DFT results

Crystal	Symmetry	Functional	V/N [Å³/atom]
rhombohedral Al₃Ca₂Pd	R3̄m, rhombohedral	TM	19.8